At the DFT-r2SCAN level, LaSi in Cmcm, #63 shows a K_0 of 71 GPa.
At the r2SCAN+rVV10 level, Rb2Sn2O3 in R-3m, #166 shows a K_0 of 33 GPa.
According to DFT-r2SCAN, VCr2C in Cmcm, #63 has a K_0 of 302 GPa.
According to r2SCAN+rVV10, InNbTeO5(TeO3) in Pca21 has a K_0 of 85 GPa.
According to DFT-r2SCAN, ZrTi5N6 in C2/m has a K_0 of 284 GPa.
At the DFT-r2SCAN level, Tc2FeSi in Fm-3m, #225 shows a K_0 of 266 GPa.
At the DFT-r2SCAN level, AgAu5Al in P4/mmm, #123 shows a K_0 of 129 GPa.
At the r2SCAN+rVV10 level, TlTmS2 in R-3m, #166 shows a K_0 of 55 GPa.
At the DFT-r2SCAN level, W3Si4 in I4/mmm, #139 shows a K_0 of 247 GPa.
At the DFT-r2SCAN level, Cd2ZnTe3 in Imm2, #44 shows a K_0 of 43 GPa.
According to r2SCAN+rVV10, BiScSe3 in Pnma has a K_0 of 40 GPa.
According to r2SCAN+U, LuNiO3 perovskite in P21/c, #14 has a K_0 of 201 GPa.
According to DFT-r2SCAN, Ti3MoB4 in Amm2 has a K_0 of 244 GPa.
According to DFT-r2SCAN, BeCdSi2As4 in I-4, #82 has a K_0 of 75 GPa.
According to DFT-r2SCAN, MgPtO3 in R-3, #148 has a K_0 of 177 GPa.
According to DFT-r2SCAN, Mg2IrAl3 in P63/mmc has a K_0 of 108 GPa.